Computed values

compound, symmetry, system, theory, ΔEf [eV atom⁻¹], experiment
orthorhombic NaThSb₂, Pbcm, -, optB86b-vdW, -0.6, -
ScAsSe, P4/nmm, -, r2SCAN, -1.4, -
trigonal La₂AlBr₃, P-3m1, -, r2SCAN, -1.7, -
monoclinic CuNi₄O₈, Cm, -, r2SCAN+U, -0.8, -
monoclinic LuS₂, C2/m, -, vdW-DF3-opt2, -1.7, -
cubic KSF, Fm-3m, -, r2SCAN, -3.4, formation enthalpy = -2956 kJ/mol (298 K)
orthorhombic Au₃Ga, Cmce, -, r2SCAN, -0.1, -
Zn2PN3, Cmc21, -, r2SCAN+rVV10, -0.6, -
trigonal Ga₂BiSb₂, P3m1, without spin polarization, r2SCAN, -0.1, -
hexagonal ScZrS₂, P6₃/mmc, -, PBEsol, -1.8, -
NaPrSnSeS2, P3m1, -, r2SCAN+rVV10, -1.5, -
triclinic Nb₂VO₄, P1, -, r2SCAN+U, -2.5, -